Ga2InP2Sb (Imm2) was studied in r2SCAN, where its E_form equals -0.3 eV atom⁻¹.
Au2Zn3Cu3 (Pmmm) (1 + 1 superlattice) was studied in LAK (remark: doubtful: it includes the strain energy of another functional's geometry), where its E_form equals -0.1 eV atom⁻¹.